Calculated properties

[r2SCAN+rVV10] layered hexagonal (held flat) Al0.75Sc0.25N with O on 6.25% of anion sites and compensating vacancies on 2.08% of cation sites, clamped to the wurtzite phase's (0001) plane at -1% biaxial strain, one quasi-random Al35Sc12N45O3 cell (remark: not checked against measurements): ΔE vs. wurtzite film = 352.0 meV per formula unit
[DFT (LDA)] (Ca, Si) co-doped layered hexagonal AlN with 16.7% Ca and 16.7% Si on the cation sites, layers held flat, clamped to the wurtzite phase's (0001) plane at -1% biaxial strain, one quasi-random Al32Ca8Si8N48 cell (remark: not checked against measurements): ΔE vs. wurtzite film = 509.9 meV per formula unit
[DFT-PBEsol] layered hexagonal (held flat) AlN with Ca on 8.33% of the cation sites and Hf on 8.33% of the cation sites, clamped to the wurtzite phase's (0001) plane at -2% biaxial strain, one quasi-random Al40Ca4Hf4N48 cell (remark: not checked against measurements): ΔE vs. wurtzite film = 470.4 meV per formula unit
[HSE06 on r2SCAN+rVV10 geometries] (Zn, Zr) co-doped layered hexagonal AlN with 16.7% Zn and 16.7% Zr on the cation sites, layers held flat, clamped to the wurtzite phase's (0001) plane at 0% biaxial strain, one quasi-random Al32Zn8Zr8N48 cell (remark: not checked against measurements): ΔE vs. wurtzite film = 310.2 meV per formula unit
[DFT-r2SCAN] (Ca, Hf) co-doped layered hexagonal AlN with 16.7% Ca and 16.7% Hf on the cation sites, layers held flat, clamped to the wurtzite phase's (0001) plane at +2% biaxial strain, one quasi-random Al32Ca8Hf8N48 cell (remark: not checked against measurements): ΔE vs. wurtzite film = 208.6 meV per formula unit